Formula	Space group	Case	Method	Mean atomic volume [Å^3/atom]
carbon disulphide (CS$_{2}$)	P4$_{2}$/mnm, tetragonal	at 1.5 GPa	rVV10	22.5